NaBa4Sb3O12 (Im-3m): calculated and measured properties

### Density
| source | value | notes |
|---|---|---|
| r2SCAN+rVV10 | 6.64 g/cm³ | calculated |
| HSE06 | 6.59 g/cm³ | calculated |
| r²SCAN | 6.56 g/cm³ | calculated |
| PBE | 6.33 g/cm³ | calculated |
| expt. | 6.65 g/cm³ | cubic |